Computed values

Compound & Space group & Theory & V-site bond length averaged over the 7 nearest neighbours [Å] \\
\hline
ZrW$_{2}$VSi$_{4}$ & Pm & DFT-PBEsol & 2.506 \\